{"compound": "corundum (Al₂O₃)", "system": "La-Mg pair (La_Al–Mg_Al), lowest-energy configuration for each charge state", "method": "DD-r²SCAN", "remark": "the supercell may bias an open shell's anisotropy; not checked against measurements", "slope of the formation energy with tensile biaxial strain in the (001) plane (charge 0) [meV/%]": -709, "slope of the formation energy with tensile strain under uniaxial stress along [100] (charge 0, minimum over orientations) [meV/%]": -301, "slope of the formation energy with tensile strain under uniaxial stress along [100] (charge 0, maximum over orientations) [meV/%]": -217}
{"compound": "monoclinic HfO₂", "space_group": "P2₁/c", "system": "In-N pair (In_Hf–N_O), lowest-energy configuration for each charge state", "method": "HSE06", "remark": "the supercell may bias an open shell's anisotropy; not checked against measurements", "slope of the formation energy with tensile biaxial strain in the (001) plane (charge +3, Fermi level at the valence band top) [meV/%]": -42, "slope of the formation energy with tensile strain under uniaxial stress along [100] (charge +3, Fermi level at the valence band top) [meV/%]": -33}